{"compound": "free-standing (100) slab of polar orthorhombic (Pca21) Hf0.5Zr0.5O2 with 6 cation layers", "system": "polar axis c, Hf and Zr in alternate planes, 1×2 cell, bare, doped with 2 In for Hf and 1 O vacancy per 51 Å² cell, dopants in the outermost cation layer at the face with the lower vacuum level before doping", "method": "PBEsol on r2SCAN+rVV10 geometries", "remark": "not checked against measurements; the doped film is only metastable", "solution energy (taking up bixbyite In2O3 and giving off monoclinic HfO2) [eV per In]": 0.110, "change on doping in the vacuum-level step (face with the higher vacuum level before doping minus face with the lower vacuum level before doping) [eV]": 0.14}
{"compound": "(10-10) slab in vacuum with 6 cation layers cleaved from bulk wurtzite ZnO (space group P6_3mc)", "system": "2×1 cell, bare, doped with 1 In for Zn and 1 N for O per 34 Å² cell, dopants in the outermost cation layer", "method": "one-shot HSE06 on r2SCAN+rVV10 orbitals and geometries", "remark": "not checked against measurements", "solution energy (taking up bixbyite In2O3 and NH3 and giving off wurtzite ZnO and H2O) [eV per In]": 1.415}